When Mn2PdGaN (P4/mmm, no. 123) is calculated with PBEsol+DMFT (remark: not the ground state), the largest lasting moment of a d shell in the paramagnet is 2.842 μB and the largest instantaneous moment of a d shell is 3.191 μB.
When Ni3Cd (Pmm2) is calculated with PBEsol+DMFT, the largest lasting moment of a d shell in the paramagnet is 0.299 μB, the largest instantaneous moment of a d shell is 1.021 μB and the mass enhancement of the quasiparticles is 2.225.
When Ni2HfSi2 (I4/mmm, no. 139) is calculated with PBEsol+DMFT, the largest lasting moment of a d shell in the paramagnet is 0.049 μB, the largest instantaneous moment of a d shell is 0.963 μB and the mass enhancement of the quasiparticles is 1.134.
When NbPt (Pmma) is calculated with PBEsol+DMFT, the largest lasting moment of a d shell in the paramagnet is 0.188 μB, the largest instantaneous moment of a d shell is 1.743 μB and the mass enhancement of the quasiparticles is 1.128.